Computed values

compound  symmetry  case  method  remark  result
InTeI  -  ultrathin sheet, uniaxial strain of +3% parallel to the shortest primitive vector, no Poisson relaxation  RPBE  -  energy relative to the unstrained cell 3.163 meV/atom; uniaxial stress, positive in tension 0.564 N/m
Al2NP  P3m1  -1.5% biaxial strain in the (0001) plane  optB88-vdW  -  energy relative to the unstrained cell 5.313 meV/atom; mean in-plane stress, positive in tension -3.800 GPa
ordered Cd0.5Zn0.5Te  Pmn2_1  (001) plane strained biaxially by +1%  r²SCAN  -  energy relative to the unstrained cell 1.636 meV/atom; mean in-plane stress, positive in tension 0.891 GPa
Y3ScIn2N6  Pmmm  (001) plane strained biaxially by +1%  r²SCAN  -  energy relative to the unstrained cell 2.784 meV/atom; mean in-plane stress, positive in tension 3.615 GPa
BaCdAs2O7  P-1  +3% biaxial strain parallel to (001), zero out-of-plane strain  PBEsol  -  energy relative to the unstrained cell 11.08 meV/atom; mean in-plane stress, positive in tension 3.810 GPa
InGa2AlSb4  Pmm2  -0.75% biaxial strain in the (100) plane  SevenNet-0 (machine-learned potential)  -  energy relative to the unstrained cell 0.680 meV/atom; mean in-plane stress, positive in tension -0.457 GPa
GeSiN2O  Cm  (001) plane strained biaxially by -1.5%  PBE  -  energy relative to the unstrained cell 5.017 meV/atom; mean in-plane stress, positive in tension -4.118 GPa
Ta2NbN3  P-6  -0.75% biaxial strain in the (10-10) plane  PBE  -  energy relative to the unstrained cell 2.547 meV/atom; mean in-plane stress, positive in tension -4.551 GPa
AgAu2N  P4/mmm  +1% biaxial strain parallel to (001), zero out-of-plane strain  PBE  doubtful: it includes the strain energy of another functional's geometry  energy relative to the unstrained cell -11.06 meV/atom
ordered AlP0.5As0.5  R3m  +3% uniaxial strain parallel to [0001]  PET-MAD-S 1.6+D3(BJ) (machine-learned potential)  -  energy relative to the unstrained cell 8.035 meV/atom; uniaxial stress, positive in tension 4.025 GPa
lead bromide  Cmce  (001) plane strained biaxially by +0.5%  LDA  -  energy relative to the unstrained cell 0.167 meV/atom; mean in-plane stress, positive in tension 0.155 GPa
ordered ZnSe0.25Te0.75  R3m  uniaxial strain ∥ [0001]: +1.5%, transverse dimensions constant  Stillinger-Weber (force field)  -  energy relative to the unstrained cell 1.876 meV/atom; uniaxial stress, positive in tension 1.514 GPa
TlInP2  R3m  +2% biaxial strain parallel to (11-20), zero out-of-plane strain  MACE-MPA-0+D3(BJ) (machine-learned potential)  -  energy relative to the unstrained cell 9.793 meV/atom; mean in-plane stress, positive in tension 2.827 GPa
GeSi3  R3m  -2% biaxial strain in the (0001) plane  GFN1-xTB (tight binding)  -  energy relative to the unstrained cell 10.21 meV/atom; mean in-plane stress, positive in tension -3.723 GPa
LiNbO3-type lithium tantalate  -  (11-20) plane strained biaxially by -1.2%  PBEsol  -  energy relative to the unstrained cell 3.199 meV/atom; mean in-plane stress, positive in tension -3.781 GPa
RuB2  Pmmn  -2.4% uniaxial strain along [100]  PET-MAD-S 1.6 (machine-learned potential)  -  energy relative to the unstrained cell 6.730 meV/atom; uniaxial stress, positive in tension -10.38 GPa
CoAuIn2  Cmmm  (100) plane strained biaxially by +3%  PET-OMat-S (machine-learned potential)  -  energy relative to the unstrained cell 11.94 meV/atom; mean in-plane stress, positive in tension 3.166 GPa
Mg2ZnO3  P-3m1  (0001) plane strained biaxially by -1%  BLYP  -  energy relative to the unstrained cell 1.546 meV/atom; mean in-plane stress, positive in tension -2.188 GPa
ordered Sc0.5In0.5N  P3m1  (0001) plane strained biaxially by -1%  r²SCAN  -  energy relative to the unstrained cell 2.094 meV/atom; mean in-plane stress, positive in tension -2.284 GPa
CaCu5-type LaCo5  -  -1% uniaxial strain parallel to [1-100]  MACE-MPA-0 (machine-learned potential)  -  energy relative to the unstrained cell 0.185 meV/atom; uniaxial stress, positive in tension -0.464 GPa
Tl2AgTiF6  Fm-3m  (001) plane strained biaxially by +1%  PET-OMat-S (machine-learned potential)  -  energy relative to the unstrained cell 0.491 meV/atom; mean in-plane stress, positive in tension 0.425 GPa
HfZr2TiO8  Cm  +2.25% uniaxial strain along [100], other dimensions held  PET-OMat-S+D3(BJ) (machine-learned potential)  -  energy relative to the unstrained cell 4.356 meV/atom; uniaxial stress, positive in tension 4.570 GPa
In2GaAl3As6  Cm  +2% biaxial strain in the (010) plane  PBE  -  energy relative to the unstrained cell 7.689 meV/atom; mean in-plane stress, positive in tension 2.396 GPa
Ga3AlAs4  R3m  -1% uniaxial strain along [1-100]  PET-MAD-S 1.6 (machine-learned potential)  -  energy relative to the unstrained cell 0.724 meV/atom; uniaxial stress, positive in tension -1.039 GPa
Co2Ni3Si10  I4/mmm  -3% biaxial strain in the (001) plane  PET-OMat-S (machine-learned potential)  -  energy relative to the unstrained cell 12.34 meV/atom; mean in-plane stress, positive in tension -5.346 GPa
tungsten  -  (001) plane strained biaxially by +1%  PET-OMat-S (machine-learned potential)  -  energy relative to the unstrained cell 5.244 meV/atom; mean in-plane stress, positive in tension 5.132 GPa
CuTiO2  R-3m  (0001) plane strained biaxially by +3%  PET-OMat-S (machine-learned potential)  -  energy relative to the unstrained cell 9.967 meV/atom; mean in-plane stress, positive in tension 4.418 GPa
NiAs-type molybdenum mononitride  P6_3/mmc  uniaxial strain ∥ [1-100]: -4.5%, transverse dimensions constant  PET-OMAD-S (machine-learned potential)  -  energy relative to the unstrained cell 37.91 meV/atom; uniaxial stress, positive in tension -29.64 GPa
ordered Sn0.25Si0.75  R3m  (0001) plane strained biaxially by +1.5%  GFN1-xTB (tight binding)  -  energy relative to the unstrained cell 4.201 meV/atom; mean in-plane stress, positive in tension 1.802 GPa
SnPbZrTiO6  Imm2  (001) plane strained biaxially by +1.2%  PET-OMAD-S (machine-learned potential)  -  energy relative to the unstrained cell 2.112 meV/atom; mean in-plane stress, positive in tension 2.235 GPa
MnFeNi2  Pmmm  (100) plane strained biaxially by -1%  PET-OMat-S (machine-learned potential)  -  energy relative to the unstrained cell 2.055 meV/atom; mean in-plane stress, positive in tension -2.768 GPa
ZrTiSe4  P2/m  +1.5% biaxial strain in the (100) plane  PBE+D3(BJ)  -  energy relative to the unstrained cell 3.668 meV/atom; mean in-plane stress, positive in tension 1.833 GPa